Task: estimate the DD-PBE0 on HSE06 geometries result for a pair made of a Zn-for-Al substitution and an Al vacancy defect in aluminum nitride (AlN) (charge -1, spin 3/2, about Cs symmetry, nucleus: N with 3 Al at 1.86 to 1.89 Å, 3.49 Å from the atom with the most spin, mean of 2 alike).
Answer: ¹⁴N isotropic hyperfine coupling constant 9.78 MHz, ¹⁴N anisotropic hyperfine constant b (A∥ = a + 2b) 11.6 MHz, e²Qq/h (¹⁴N) 5.09 MHz and spin-up minus spin-down electron count in the atom's Voronoi cell 0.761 electrons